DFT results

compound & space group & system & method & remark & result \\
\hline
diamond cubic silicon & - & Fe$_{i}$, overall spin moment 3 μB when the defect charge is +1, 2 μB when it is 0 & r2SCAN & this level is far from its measurements; such barriers missed their lab check, and real ones can be far lower & Marcus capture barrier (electron capture at charge +1) 0.95 eV; Marcus capture barrier (hole capture at charge 0) 0.01 eV \\
0.781 at.% Sn-substituted Ge (Fd-3m, impurity density 3.4×10²⁰ cm⁻³) & - & periodic neutral impurities, r2SCAN lattice of the undoped host, spin-orbit coupling neglected, conduction band minimum taken at the L point & LAK on r2SCAN geometries & not checked against measurements & shift of the valence band edge on doping (aligned at the host's cores) 0.012 eV; spectral weight kept by the valence band edge 99 %; share of the valence band edge on Sn 1.4 %; shift of the conduction band edge on doping (aligned at the host's cores) 0.008 eV; spectral weight kept by the conduction band edge 99 %; share of the conduction band edge on Sn 0.3 % \\
hydroxylated monoclinic HfO2(-111), with 2.3 terminal OH and 2.3 bridging OH per nm² & - & Cl atom (bonded to B; accepting an H bond from O) of intact adsorbed BCl3, coverage 0.76 per nm² & r2SCAN ΔSCF on r2SCAN+rVV10 geometries & its lab check passed, but had no case like this; a bond of the surface opens & core-level Cl 2p3/2 binding energy (from the vacuum level of the adsorbate-free surface, calibrated to one measured line) 204.32 eV \\
beta-gallium oxide & C2/m & Te$_{O}$, O site type: 4 × Ga at mean 2.01 Å, spin polarization 0 μB at q = +6 and 1 μB at q = +5, metastable minimum used for q = +5 & HISS & it has rearranged away from the named sites; the same atoms are lower as another defect; one charge is never the lowest (negative U); an unsure charge correction & mass-weighted displacement ΔQ between the charge states (+6/+5) 5.05 amu^½ Å; largest displacement of an atom between the charge states (+6/+5) 0.64 Å \\